Simulation summary

With r²SCAN, we obtain for Pt diffusion along the Σ5 (310)[001] symmetric tilt grain boundary in fcc Rh (remark: this method missed its lab check) a migration energy of the substitutional platinum–rhodium vacancy complex along [001] of 1.04 eV, a migration energy of the substitutional platinum–rhodium vacancy complex along [1-30] of 1.08 eV and a Pt interstitial(cy) migration barrier along [1-30] of 0.59 eV.